r²SCAN on rescaled PBEsol geometries predicts that cleavage along a (0001) plane doped with Si at Co sites in hexagonal Co (#194) (4.78 Si per nm² or 1 per 4 primitive cells of the plane, neutral cell, cut between atomic planes 1.98 Å apart) (remark: not checked against measurements) has a change in the rigid work of separation per Si atom (from the pure crystal's) of -0.72 eV, a peak traction (in rigid separation, estimated at PBEsol's peak opening) of 31.3 GPa and a relative change in the peak traction (from the pure crystal's, estimated at PBEsol's peak opening) of -9.9 %.
PBEsol on rescaled r²SCAN geometries gives cleavage through a sheet of Si on Ru sites in the (0001) plane of Ru (P63/mmc) (3.95 Si per nm² or 1 per 4 primitive cells of the plane, neutral cell, cut between atomic planes 2.13 Å apart) (remark: not checked against measurements; may be of another magnetic state) a change in the rigid work of separation per Si atom (from the pure crystal's) of -1.10 eV, a peak traction (in rigid separation, estimated at r2SCAN's peak opening) of 38.4 GPa and a relative change in the peak traction (from the pure crystal's, estimated at r2SCAN's peak opening) of -8.9 %.